Simulation summary

Q: What does hybrid DFT (HSE06) give for L12 FePd3?
A: The average volume per atom is 14 Å^3/atom.

Q: What does DFT (r2SCAN) give for rhombohedral Cd4SnS2Se3 (space group R-3m) (keeping the Pb4SnS2Se3 lattice)?
A: The DOS within ~0.2 eV of E_F is 0.074 states/eV per atom.

Task: estimate the hybrid DFT (HSE06) result for monoclinic Li2GeTe3 (space group Cm) (atomic ordering with Cm symmetry).
Answer: conduction-band effective mass 0.20 m0

Q: What does vdW-DF give for LiNbO3-type ZnSnO3 (space group R3c)?
A: The average volume per atom is 12 Å^3/atom.

Q: What does DFT-PBEsol give for orthorhombic HfZr6In (space group Amm2)?
A: The DOS within ~0.4 eV of E_F is 1.217 states/eV per atom.

Task: estimate the PET-OMat-S (machine-learned potential) result for tetragonal Co2Pt4AuCu (space group P4mm).
Answer: average volume per atom 14 Å^3/atom

Q: What does SevenNet-0 (machine-learned potential) give for AgCdPS4 (space group I-4)?
A: The lowest zone-centre optic mode frequency (negative when imaginary) is 32.04 cm^-1.

Task: estimate the DFT (r2SCAN) result for cubic LiTiRhGe (space group F-43m).
Answer: conduction-band effective mass 0.79 m0